First-principles data

Calculations on alpha-cobalt iodide (for T = 300 K) with r2SCAN+U+rVV10 yield a cubic force at classical thermal amplitudes (% of harmonic) of 22, a percentage of the inverse lifetime of heat-carrying phonons due to four-phonon collisions of 9 and a percentage contribution of tunneling to thermal conductivity of 3.
Calculations on BaVTeO₆ in P3̄1c with DFT-r2SCAN yield a u_rms,∥c(Ba, 298 K) of 0.081 angstrom, an rms vibrational amplitude of barium in a direction perpendicular to c at 298 K of 0.108 angstrom, a u_rms,∥c(V, 298 K) of 0.092 angstrom, an rms vibrational amplitude of vanadium in a direction perpendicular to c at 298 K of 0.073 angstrom, a u_rms,∥c(Te, 298 K) of 0.084 angstrom and an rms vibrational amplitude of tellurium in a direction perpendicular to c at 298 K of 0.068 angstrom.
Calculations on Cd₃ZnO₄ in Pmn2₁ with DFT-HSE06 yield an electronic dielectric constant of 4.47, a refractive index of 2.12, an optical birefringence of 0.003, a sub-bandgap reflectance of 0.128 and a high-frequency polarizability α_∞ of 15.4 Å³ per formula unit.
Calculations on Sr2CoO2Cl2 in I4/mmm (at 600 K) with r2SCAN+U yield a 50% thermal conductivity accumulation frequency at 100 nm grain size of 78 cm^-1 and a 90% thermal conductivity accumulation frequency at 100 nm grain size of 299 cm^-1.
Calculations on KZn₄(BO₃)₃ in P2/c (for T = 300 K) with DFT-r2SCAN yield an intragranular κ_lat along the a axis (grain size 100 nm) of 0.78 W m-1 K-1, a κ_L along b in a single 100 nm grain of 1.1 W m-1 K-1 and an intragranular κ_lat along the c axis (grain size 100 nm) of 0.69 W m-1 K-1.
Calculations on mullite-type GdMn₂O₅ with r2SCAN+U and HSE06 yield a highest polar LO phonon frequency of 725 cm^-1.
Calculations on electrons in Sr3MgPtO6 in R-3c with HSE06+SOC (remark: The electrons are so heavy that they may hop rather than move in bands, which the calculation assumes) yield a Seebeck coefficient at 600 K and a carrier concentration of 1e+18 cm⁻³ of -853 μV/K, a Seebeck coefficient at 600 K and a carrier concentration of 1e+19 cm⁻³ of -654 μV/K, a Seebeck coefficient at 600 K and a carrier concentration of 1e+20 cm⁻³ of -456 μV/K and a Seebeck coefficient at 600 K and a carrier concentration of 1e+21 cm⁻³ of -260 μV/K.
Calculations on Ba₂Co(BO₃)₂ in C2/m with r2SCAN+U (remark: without LO-TO splitting) yield a highest Γ-point phonon frequency of 1219 cm^-1.
Calculations on monoclinic wolframite scandium niobate with DFT-r2SCAN yield a highest polar LO phonon frequency of 850 cm^-1.
With r2SCAN+rVV10, we obtain for Ca2SnTe3 in Immm (remark: without LO-TO splitting) a highest Γ-point phonon frequency of 182 cm^-1.
With DFT-r2SCAN, we obtain for Sr₂Cu₂ZnO₂Se₂ in I4/mmm a mean LO phonon frequency ω_LO of 33 meV.
With DFT-r2SCAN, we obtain for NaLi2AsO4 in Pmn21 (at 300 K) a lattice thermal conductivity of 5.8 W m-1 K-1, a lattice thermal conductivity κ_l in the absence of isotopic disorder of 5.9 W m-1 K-1, a phonon thermal conductivity κ_ph in grains of size 100 nm of 4.2 W m-1 K-1, a lattice thermal diffusivity α_L of 2.2 mm²/s, an isochoric volumetric heat capacity of 2.66 MJ/(m³ K) and a specific-heat-weighted anharmonic phonon linewidth in percent of frequency of 2.4.
With DFT-r2SCAN, we obtain for CuAlCr₄S₈ in F4̄3m (for T = 600 K) a median mean free path Λ of thermal energy carriers of 100 nm, a median v_g (heat carriers) of 3.3 km s⁻¹ and a median τ of heat-carrying phonons of 24 ps.
Calculations on Ga2CrVO6 in R3 (at 300 K) with r2SCAN+U yield a lattice thermal conductivity of 9.3 W m-1 K-1, a lattice thermal conductivity κ_l in the absence of isotopic disorder of 9.3 W m-1 K-1, a phonon thermal conductivity κ_ph in grains of size 100 nm of 6.0 W m-1 K-1, a lattice thermal diffusivity α_L of 3.0 mm²/s, an isochoric volumetric heat capacity of 3.11 MJ/(m³ K) and a specific-heat-weighted anharmonic phonon linewidth in percent of frequency of 1.9.
With r2SCAN+rVV10, we obtain for Sr4GeS5 in I4 a closest Ge–S contact distance of 2.36 angstrom and a closest Sr–S contact distance of 2.96 angstrom.
With HSE06+SOC, we obtain for mobile holes (h⁺) in Sr₃Ga₂P₄ in Pnnm a Seebeck coefficient at 600 K and a carrier concentration of 1e+18 cm⁻³ of 549 μV/K, a Seebeck coefficient at 600 K and a carrier concentration of 1e+19 cm⁻³ of 352 μV/K, a Seebeck coefficient at 600 K and a carrier concentration of 1e+20 cm⁻³ of 170 μV/K and a Seebeck coefficient at 600 K and a carrier concentration of 1e+21 cm⁻³ of 55 μV/K.